Formula & Case & Method & Remark & Initial-state chemical shift of the In 1s binding energy from its mean in the defect-free film [eV] & Initial-state chemical shift of the In 1s XPS binding energy from the same atom's defect-free value [eV] \\
\hline
reduced-density amorphous InGaZnO$_{4}$ (ρ = 4.75 g cm⁻³) & In atom (bonded to 5 O; 3.74 Å from the defect) at interstitial H (charge -1; as H on metal; nearest metals Ga at 1.6 Å, Zn at 2.1 Å, Ga at 3.2 Å, Zn at 3.4 Å and In at 3.7 Å) & r²SCAN & not checked against measurements; a learned potential made the glass; usually not the lowest form at this charge; without the cell's charged background, about 0.2 eV higher per unit of positive charge; with the core hole its sign may differ & -0.38 & 0.01 \\